First-principles data

formula  space group  system  functional  remark  result
wurtzite InP  P63mc  interstitial Ca  the study of a defect (r2SCAN+rVV10, against HSE06's band edges)  -  E_f(defect) at EF = (EV + EC)/2 for the most favorable chemical potentials 1.62 eV; interstitial E_f at EF = Eg/2 (elemental chemical potential) -0.85 eV
Cu2HgSnSe3S  Cm  Zn_i  a hydrogen-like model (on r2SCAN's band mass)  a hydrogen-like estimate  donor ionization energy ΔED from the conduction band edge 0.01 eV; depth of the deepest CTL from the closest band edge 0.02 eV
Sr2BiVO6  Cmc2_1  (130) slab  DFT-r2SCAN  -  surface formation energy 0.55 J/m²
Ca2Mg2As2O  I4/mmm  -  r2SCAN+rVV10  -  incompressibility 73 GPa
UNi4Pt  F-43m  (110) surface  DFT-r2SCAN  on (110), O next to Ni and U, H to Ni  H2O dissociated-state energy with the fragments next to each other (r2SCAN meta-GGA) -2.20 eV
kesterite Ag2ZnGeS4  I-4  -  a calculation of effective masses (r2SCAN on HSE06's structure, without spin-orbit coupling)  -  splitting between the spin-up and spin-down valence band maxima 0.00 eV
RbVN2  I-42d  (101) slab  DFT-r2SCAN  -  ionization potential 2.81 eV
InZr3N2  P63/mmc  (10-10) surface  DFT-r2SCAN  on (10−10), next to Zr  r²SCAN barrier height ΔE‡ for dissociating adsorbed H2 0.16 eV; H2 dissociated-state energy with the fragments next to each other (r2SCAN meta-GGA) -1.54 eV; H2 dissociation TS energy (r2SCAN) -0.07 eV
MgZn4Fe4Rh3O16  C2/m  -  DFT-HSE06  -  density 5.93 g/cm3; energy relative to competing phases 19 meV atom⁻¹
Rb2TiO(P2O7)  Pnma  -  DFT-r2SCAN  -  volume per atom 17.0 Å³/atom
monoclinic BaBiO3  C2/m  -  r2SCANh  -  net magnetic moment μ 0.00 μB/atom
La5Si4  P4_12_12  -  DFT-r2SCAN  -  calculated band gap Eg 0.00 eV
Hf4Bi3Te  P4mm  -  r2SCAN+rVV10  -  modulus of rigidity (G) 28 GPa; elastic modulus 70 GPa
HfTiAl  P6_3/mmc  (10-11) slab  DFT-r2SCAN  -  surface formation energy 2.20 J/m²
BaNb2O6  Pbam  (001) slab  DFT-r2SCAN  about 0.7 eV more on a face of like energy  semi-local DFT electron affinity (EA) 2.63 eV; ionisation potential from a semi-local functional 5.77 eV
Ga2Si2O7  P21/c  -  DFT-HSE06  -  calculated band gap Eg 5.83 eV
PtZnGa  P4_2/mmc  -  DFT-r2SCAN  -  incompressibility 127 GPa
Hg15Cd16CoO16Se16  P1  -  DFT-r2SCAN  -  modulus of rigidity (G) 14 GPa; elastic modulus 40 GPa
LiMg3Rh2  Fd-3m  -  DFT-r2SCAN  -  incompressibility 78 GPa
Ag2AuBr6  P21/c  -  r2SCAN+rVV10  -  calculated band gap Eg 0.00 eV
Sr2ZnAsN  P4/mmm  -  r2SCAN+rVV10  -  density 5.10 g/cm3; energy relative to competing phases 155 meV atom⁻¹; cohesion energy 3.55 eV/atom; DOS at EF 0.15 per eV per atom
K2Cu2SnTe4  Ibam  -  DFT-HSE06  -  calculated minimum vertical gap between the valence and conduction bands 1.09 eV; calculated band-gap energy (incl. SOC) 0.86 eV
W15FeB16  C2  -  DFT-r2SCAN  -  largest atomic magnetic moment 2.56 Bohr magnetons; μ_0M_s 0.00 T; magnitude of the spin polarisation of the Fermi-level density of states 0.00 %; energy gain of the FM state over the most stable alternative spin configuration -24 meV per magnetic atom
LiNbO3-type ZnSnO3  R3c  -  derived from HSE06, and from the study of doping limits (r2SCAN, against HSE06's band edges)  -  energy span from the hole-doping limit to the electron-doping limit 2.19 eV